- Ge₂Si (#139): r²SCAN (remark: doubtful) DOS within ~0.2 eV of E_F 0.390 states/eV per atom
- NbO₅W (#38), biaxial ε_∥ = -1.2%, (001) plane: GGA-PBEsol DOS within ~0.2 eV of E_F 0.444 states/eV per atom, strain-induced change in total energy 6.763 meV/atom, mean in-plane stress σ_∥ (positive = tensile) -5.972 GPa
- AgIn₂LiSe₄ (#82): r²SCAN+D3(BJ) V/N 26.7 Å^3/atom
- Ta3Nb3Ru2C4 (P-3m1), -1% uniaxial strain along [1-100]: GGA-PBE cell length a 3.105 Å, unit-cell parameter c 18.64 Å, ρ_calc 11.36 g/cc, average nearest-neighbor distance 2.273 Å, min. Ru–1NN distance 2.748 Å, longest center-to-vertex distance in the Ru coordination polyhedron 3.134 Å
- Cd₃MnTe₄ (#25): GGA-PBE computed bandgap energy 0.91 eV
- GeSn₃ (#15), biaxial ε_∥ = -1.2%, (001) plane: GGA-PBEsol (remark: doubtful) strain-induced change in total energy 2.386 meV/atom
- Au₂GaGd₂P (#187): SevenNet-0 (machine-learned potential) G_Hill 19.88 GPa, aggregate Young's modulus Y (VRH) 55.93 GPa, elastic constant C11 164.6 GPa, elastic constant C12 133.8 GPa, elastic constant C13 76.15 GPa, elastic constant C33 93.11 GPa
- Mn₂O₈V₃ (#186): PBE+U maximum local spin moment 4.570 μB
- BNi₃Zr₅ (#193): GGA-PBE V/N 16.8 Å^3/atom
- GeSi3O8 (Fmm2): HSE06@PBE computed bandgap energy 6.71 eV
- MnNaP (#129): GGA-PBEsol computed bandgap energy 0.00 eV
- Hf2Zr3N5 (R-3m): r²SCAN E_f -1.92 eV/atom
- Ga₂GeO₇Si (#8): LDA (remark: doubtful) hole conductivity effective mass (directional harmonic mean) 2.001 m0
- Ga₂InN₃ (#156): GGA-PBEsol θ_D^el 500.2 K
- AsNb (#109): r²SCAN E_f -0.80 eV/atom
- β-LiPb (#221): LDA bulk modulus B 41 GPa